{"formula": "C2MoTi(11-20)", "sg": "#166", "case": "7.6 Å film", "xc": "WC", "remark": "doubtful: it includes the strain energy of another functional's geometry", "surface energy [J/m2]": 3.4}
{"formula": "InAlN2", "sg": "I-42d", "xc": "DFT-PBE", "volume [Å³/atom]": 13}
{"formula": "ordered GaP0.5As0.5(11-20)", "sg": "#156", "case": "7.8 Å film", "xc": "DFT-PBEsol", "ionization energy [eV]": 5.4}
{"formula": "TiIrO4", "sg": "Cmmm", "case": "neutral Ti vacancy, 24-atom cell, from the pure elements", "xc": "PET-MAD-S 1.6 (machine-learned potential)", "defect formation energy [eV]": 10.1}